ordered W0.5Mo0.5Si2 (Cmme, no. 67), +2% biaxial strain parallel to (010)
functional: optB88-vdW
volume: 14.3 Å³ per atom

MnZn5O6 (P3m1, no. 156), [11-20] axis strained uniaxially by +3%
functional: DFT (LDA)
density of states within about 0.4 eV of the Fermi level: 0.059 states/eV per atom
spin polarisation near the Fermi level: 62.77 %
largest spin moment on one atom: 4.431 μB

BaCaTi2O6 (P4mm, no. 99)
functional: rigid-ion Morse (force field)
remark: doubtful: it relaxed to a cell whose proportions differ from the given one's by over 8%
volume: 12.1 Å³ per atom

Cd2SnZnO4 (Pmm2, no. 25), [001] axis strained uniaxially by -1%
functional: DFT (LDA)
volume: 15.0 Å³ per atom

ordered In0.75Al0.25As (Cm, no. 8), -1% biaxial strain parallel to (001)
functional: HSE06@PBE
theoretical smallest direct gap: 0.889 eV

Zn4S2SeTe (P3m1)
functional: DFT-PBE
bulk modulus: 57 GPa

CoPtTe2 (P-3m1, no. 164)
functional: PET-OMat-S (machine-learned potential)
volume: 19.9 Å³ per atom

Co2Ge (Pnma)
functional: DFT-PBE
remark: doubtful: it includes the strain energy of another functional's geometry
formation energy: -0.11 eV per atom